Calculated properties

r²SCAN+rVV10 predicts that rhombohedral tin(IV) sulfide (space group R-3m) has an elastic constant (C11) of 135 GPa, an elastic constant (C12) of 35.3 GPa, an elastic constant (C13) of 10.9 GPa, an elastic constant (C33) of 27.7 GPa, an elastic constant (C44) of 9.1 GPa and an elastic constant (C14) of -1.5 GPa.